amorphous SiO2 slab bearing 4.1 OH per square nanometer of surface, band of the bend of OH bonded to Si (the 2nd highest in wavenumber of 3 such; 2 modes per cell) at the reacting site before the step O-H* + O-MoOCl3* → (O)2MoOCl2* + HCl (earlier: MoOCl4 binds at O-H and loses Cl as HCl), 1.5 nm² surface cell by DFT (PBEsol) (remark: such values missed their lab check in r2SCAN+rVV10; one small patch, and a learned potential made the glass) => intensity-weighted band centre (harmonic) 881 1/cm